Calculated properties

The (1 1 0) surface plane of RbCl in Pm-3m (8.2 Å thin film) was studied in LAK (remark: doubtful: it includes the strain energy of another functional's geometry), where its surface energy equals 0.26 J/m2.

Within r²SCANh, Au4PbGe in I-4m2 (remark: doubtful: it includes the strain energy of another functional's geometry) is found to have an energy of mixing from Au2Pb and Au2Ge in the Fd-3m structure of -8.739 meV/atom.

The neutral point defect Li<sub>i</sub> in B1 NaF (32-atom host supercell, F-rich regime) was studied in SevenNet-0+D3(BJ) (machine-learned potential), where its defect formation energy equals -0.48 eV.

Within PBEsol, the neutral point defect Ga<sub>P</sub> (next to 1 Al and 3 Ga) in InGaAlP<sub>3</sub> in P3m1 (24 atoms per supercell, pure elements as reference) (remark: doubtful: it includes the strain energy of another functional's geometry) is found to have a defect formation energy of 2.27 eV.

The neutral point defect Se<sub>Te</sub> in a sheet of InGaSeTe (calculated in a cell of 36 atoms) was studied in PBE (remark: doubtful), where its ionization energy equals 5.19 eV.

A neutral Si vacancy in GeSiO4 in Cmmm (24-atom cell) was studied in PBEsol, where its mean outward shift of the defect site's first shell of neighbours equals 0.116 Å and its largest shift of a host atom equals 0.182 Å.

Sc<sub>2</sub>ZnO<sub>4</sub> spinel was studied in MACE-MPA-0 (machine-learned potential), where its energy of formation equals -3.06 eV/atom.

NaCl-type HfC was studied in PBEsol, where its lattice constant a equals 4.605 Å, its density equals 12.96 g/cm³, its mean distance to the nearest neighbour equals 2.303 Å and its shortest distance between two atoms equals 2.303 Å. As measured, it has a = 4.64 Å and a density of 12.67 g/cm³ (fcc).

Within r2SCAN, the point defect Sb<sub>Mg</sub> in MgCdSSe in P3m1 (1-in-9 replacement) (remark: doubtful: the moment doesn't fit the electron count, so bands are partly filled on this k-mesh) is found to have a net spin moment of the cell of 0.750 μB and a largest spin moment on one atom of 0.196 μB.

Within PBE, InGaAl4N6 in Cm, #8 (remark: doubtful) is found to have a hole mass (harmonic mean over directions) of 0.874 m_e.

Within HSE06, PbCdSSe in R3m is found to have a calculated band gap of 1.72 eV.

The point defect Te<sub>I</sub> (next to 3 Ni) in a sheet of FeNiI<sub>4</sub> (Te doping level: 6.25%) was studied in PBEsol, where its net spin moment of the cell equals 21 μB and its largest spin moment on one atom equals 3.243 μB.

The (001) surface of IrO2 in Pa-3 (12.2 Å film) was studied in PBEsol, where its mean distance to the nearest neighbour equals 1.954 Å, its distance between the film's outermost nuclei equals 11.20 Å and its shortest distance between two atoms equals 1.870 Å.

The point defect F<sub>O</sub> (site 1 of 2) in ordered Sn<sub>0.5</sub>Si<sub>0.5</sub>O<sub>2</sub> in C222<sub>1</sub> (1-in-16 replacement) was studied in PBEsol, where its net spin moment of the cell equals 1 μB and its largest spin moment on one atom equals 0.406 μB.

Within PBE, the point defect S<sub>N</sub> (site 3 of 5) in B<sub>6</sub>N<sub>5</sub>P in Cm (1-in-15 replacement) is found to have a substitution energy of 5.59 eV.

The (1 1 1) surface plane of L12 VPt<sub>3</sub> (6.8 Å thin film) was studied in MEAM (force field), where its surface energy equals 2.08 J/m2.